Computed values

## SiGe (001) surface (Pnnm), 7.9 Å film with H-terminated surfaces
PET-OMat-S (machine-learned potential) results
surface energy referenced to the bulk and molecular H$_2$: 0.164 J/m^2

## IrAl3 (P42/mnm), (100) surface, 13.1 Å film
PBEsol results
electronic DOS in a window of about ±0.2 eV centered on the Fermi energy: 0.372 states/eV per atom

## SnTe$_3$ (P4/mmm), bismuth substitutional on tin, site fraction 1/8
SOGGA11 results
remark: doubtful: it includes the strain energy of another functional's geometry
substitution energy E$_{sub}$: 0.4 eV

## MgRuO$_4$, slab model of the (001) surface, thickness ≈ 8 Å, indexed as {101} in the underlying tetragonal cell, S substituted for the outermost O
r2SCAN results
electronic DOS in a window of about ±0.2 eV centered on the Fermi energy: 0.364 states/eV per atom
spin polarization near the Fermi level: 48.95 %
maximum site-projected spin moment: 1.210 Bohr magnetons

## FrVTe2 (C2/c), (001) surface, 11.3 Å film
r2SCAN+D3(BJ)-ATM results
electronic DOS in a window of about ±0.2 eV centered on the Fermi energy: 0.337 states/eV per atom
spin polarization near the Fermi level: 100 %
maximum site-projected spin moment: 2.214 Bohr magnetons

## Cu$_2$TiTe$_3$ (P2$_1$/m), 2D form, 2L
HSE12s results
VBM depth below vacuum: 4.7 eV

## SnGe$_{13}$ (Cm), neutral germanium vacancy (site 8 of 13), 42-atom host supercell, Ge-rich regime
LDA results
remark: doubtful: it includes the strain energy of another functional's geometry
defect formation enthalpy ΔH$_f$: 2.6 eV

## ThSi2-type YSi2 (I41/amd), Pt substituting for Si, 1 in 20
PBEsol results
electronic DOS in a window of about ±0.4 eV centered on the Fermi energy: 0.407 states/eV per atom